{"formula": "Cs₂TlBr₅(100) surface", "sg": "#62", "case": "top layer Cs, then 3 Br", "xc": "r2SCAN+rVV10", "outer atoms move out from slab middle (Cs) [Å]": 0.00}
{"formula": "SrIn₃(0001) surface", "sg": "#194", "case": "top layer SrIn₃, then SrIn₃", "xc": "r2SCAN", "outer atoms move out from slab middle (Sr) [Å]": -0.06, "outer atoms move out from slab middle (In) [Å]": -0.07}
{"formula": "Ruddlesden-Popper K₃Zn₂F₇(100) surface", "case": "top layer K₃Zn₂F₇, then K₃Zn₂F₇", "xc": "r2SCAN", "outer atoms move out from slab middle (Zn) [Å]": -0.04, "outer atoms move out from slab middle (K) [Å]": -0.17}
{"formula": "marcasite-type NiSe2", "sg": "Pnnm", "case": "(100) surface, ending in half a plane of Ni over Se", "xc": "r2SCAN", "outer atoms move out from slab middle (Ni) [Å]": -1.80}
{"formula": "TaTe4", "sg": "P4/ncc", "case": "(100) surface, ending in 2 Te over Te", "xc": "r2SCAN+rVV10", "outer atoms move out from slab middle (Te) [Å]": -0.08}
{"formula": "SnMoO₂(111̄) surface", "sg": "#12", "case": "top layer O, then SnMo", "xc": "r2SCAN+rVV10", "outer atoms move out from slab middle (O) [Å]": -0.47}
{"formula": "CuMg2V2O8", "sg": "P21/c", "case": "(10-1) surface, ending in O over O and O", "xc": "r2SCAN", "outer atoms move out from slab middle (O) [Å]": 0.11}
{"formula": "Ba₅P₄(100) surface", "sg": "#64", "case": "top layer P, then 2 Ba", "xc": "r2SCAN+rVV10", "outer atoms move out from slab middle (P) [Å]": -0.19}
{"formula": "Ba₃SrTi₄O₁₂(100) surface", "sg": "#107", "case": "top layer a half-occupied layer of Ti₄O₈, then Ba₃SrO₄", "xc": "r2SCAN", "outer atoms move out from slab middle (Ti) [Å]": -0.07}
{"formula": "Ca₁₀Bi₄O₃(103) surface", "sg": "#139", "case": "top layer a half-occupied layer of Ca, then CaO", "xc": "r2SCAN+rVV10", "outer atoms move out from slab middle (Ca) [Å]": 0.11}
{"formula": "BaBAsS₄(001) surface", "sg": "#62", "case": "top layer Ba, then 2 S", "xc": "r2SCAN+rVV10", "outer atoms move out from slab middle (Ba) [Å]": -0.36}
{"formula": "YCr₄C₄(001) surface", "sg": "#87", "case": "top layer YCr₄C₄, then YCr₄C₄", "xc": "r2SCAN", "outer atoms move out from slab middle (Y) [Å]": -0.14, "outer atoms move out from slab middle (Cr) [Å]": -0.04, "outer atoms move out from slab middle (C) [Å]": -0.02}
{"formula": "2H-AgAlO₂(213̄0) surface", "case": "top layer AgO₂, then 2 Al", "xc": "r2SCAN", "outer atoms move out from slab middle (Ag) [Å]": 0.10, "outer atoms move out from slab middle (O) [Å]": -0.01}
{"formula": "Ba₇SnBi₂O₂(103) surface", "sg": "#139", "case": "top layer a half-occupied layer of Sn, then Ba", "xc": "r2SCAN+rVV10", "outer atoms move out from slab middle (Sn) [Å]": -0.48}
{"formula": "Y₆Pt₁₃Al₄(211) surface", "sg": "#229", "case": "top layer Pt, then Y, a half-occupied layer of Al and Y₂Pt₂", "xc": "r2SCAN", "outer atoms move out from slab middle (Pt) [Å]": -0.20}
{"formula": "Y₂Ir₅B₄(010) surface", "sg": "#69", "case": "top layer a half-occupied layer of Y₂Ir, then 2 B", "xc": "r2SCAN", "outer atoms move out from slab middle (Y) [Å]": -0.16, "outer atoms move out from slab middle (Ir) [Å]": 0.00}
{"formula": "Ta₂Si(101) surface", "sg": "#140", "case": "top layer Ta, then Si", "xc": "r2SCAN", "outer atoms move out from slab middle (Ta) [Å]": -0.22}
{"formula": "alpha-KHF₂(101) surface", "sg": "#140", "case": "top layer a half-occupied layer of K, then F", "xc": "r2SCAN", "outer atoms move out from slab middle (K) [Å]": -0.09}
{"formula": "HfS₃(010) surface", "sg": "#63", "case": "top layer 2 S, then Hf", "xc": "r2SCAN+rVV10", "outer atoms move out from slab middle (S) [Å]": 0.01}
{"formula": "BaAgAuBi2", "sg": "P21/m", "case": "(010) surface, ending in BaAgAuBi2 over BaAgAuBi2", "xc": "r2SCAN+rVV10", "outer atoms move out from slab middle (Ba) [Å]": -0.17, "outer atoms move out from slab middle (Ag) [Å]": -0.01, "outer atoms move out from slab middle (Au) [Å]": -0.28, "outer atoms move out from slab middle (Bi) [Å]": 0.23}
{"formula": "Ca₂PdCu(001) surface", "sg": "#11", "case": "top layer Ca, then Cu", "xc": "r2SCAN", "outer atoms move out from slab middle (Ca) [Å]": -0.19}
{"formula": "SrRh₂B₂N(101) surface", "sg": "#139", "case": "top layer a half-occupied layer of Sr, then Rh", "xc": "r2SCAN", "outer atoms move out from slab middle (Sr) [Å]": -0.11}
{"formula": "B33 ZrNi(021) surface", "case": "top layer Ni, then Zr", "xc": "r2SCAN", "outer atoms move out from slab middle (Ni) [Å]": -0.14}
{"formula": "IrAl₃(101̄0) surface", "sg": "#194", "case": "top layer a half-occupied layer of Al, then IrAl₂", "xc": "r2SCAN", "outer atoms move out from slab middle (Al) [Å]": -0.07}